{"compound": "Mo3S4Se2", "system": "atomically thin sheet", "method": "DFT (LDA)", "ionization energy [eV]": 5.78}
{"compound": "orthorhombic AlGa2AsSb2", "space_group": "Imm2, No. 44", "method": "PET-MAD-S 1.6+D3(BJ) (machine-learned potential)", "average volume per atom [A^3/atom]": 26.5}
{"compound": "rhombohedral Zn3S2Se", "space_group": "R3m, No. 160", "system": "neutral sulfur monovacancy (V(S)) (site 1 of 2), cell size N_atoms = 24", "method": "DFT-PBEsol", "average outward movement of the atoms coordinating the defect site [Å]": -0.184, "largest displacement of a host atom [Å]": 0.644}
{"compound": "CuAl", "system": "(100)-cut slab, thickness ~11 Å, In replacing the outermost Al atoms", "method": "DFT-PBEsol", "work function Φ [eV]": 4.24}